{"formula": "amorphous In-Zn oxide (In:Zn = 2:1)", "case": "In atom (bonded to 5 O; 3.64 Å from the defect) at an O vacancy (charge +2; the missing O was bonded to 2 In and 1 Zn; nearest metals In at 2.4 Å, Zn at 2.6 Å, In at 2.8 Å, In at 3.0 Å and In at 3.1 Å)", "xc": "DFT-r2SCAN", "remark": "not checked against measurements; a learned potential made the glass; without the cell's charged background, about 0.2 eV higher per unit of positive charge; with the core hole its sign may differ", "initial-state In 1s core-level shift (CLS) from the mean In binding energy in the defect-free film [eV]": 0.17, "initial-state ΔBE(In 1s) vs. the same atom without the defect [eV]": 0.03}
{"formula": "amorphous In-Ga mixed oxide with a molar In-to-Ga ratio of 2:1", "case": "In atom (bonded to 6 O; 2.15 Å from the defect) at an O vacancy (charge +2; the missing O was bonded to 4 In; nearest metals In at 2.1 Å, In at 2.2 Å, In at 2.4 Å, In at 2.7 Å and In at 3.2 Å)", "xc": "DFT-r2SCAN", "remark": "not checked against measurements; a learned potential made the glass; without the cell's charged background, about 0.2 eV higher per unit of positive charge; with the core hole its sign may differ", "initial-state In 1s core-level shift (CLS) from the mean In binding energy in the defect-free film [eV]": -0.01, "initial-state ΔBE(In 1s) vs. the same atom without the defect [eV]": 0.23}
{"formula": "amorphous In-Ga-Zn oxide (In:Ga:Zn = 3:1:1)", "case": "In atom (neighbours O at 2.00, 2.03, 2.05 and 2.12 Å; nearest metal Ga at 3.13 Å; 2.39 Å from the defect) at an O vacancy (charge +2; the missing O was bonded to 3 In and 1 Zn; nearest metals Zn at 2.1 Å, In at 2.3 Å, In at 2.4 Å, In at 2.6 Å and Ga at 3.8 Å)", "xc": "DFT-r2SCAN", "remark": "not checked against measurements; a learned potential made the glass; without the cell's charged background, about 0.2 eV higher per unit of positive charge; with the core hole its sign may differ", "initial-state In 1s core-level shift (CLS) from the mean In binding energy in the defect-free film [eV]": 0.83, "initial-state ΔBE(In 1s) vs. the same atom without the defect [eV]": 0.66}
{"formula": "a-InGaZnO (In:Ga:Zn = 2:3:1)", "case": "In atom (bonded to 5 O; 2.66 Å from the defect) at interstitial H (charge +1; as a hydroxyl; nearest metals Ga at 2.5 Å, In at 2.7 Å, In at 2.9 Å, Zn at 3.1 Å and Ga at 3.1 Å)", "xc": "DFT-r2SCAN", "remark": "not checked against measurements; a learned potential made the glass; without the cell's charged background, about 0.2 eV higher per unit of positive charge; with the core hole its sign may differ", "initial-state In 1s core-level shift (CLS) from the mean In binding energy in the defect-free film [eV]": 0.47, "initial-state ΔBE(In 1s) vs. the same atom without the defect [eV]": 0.24}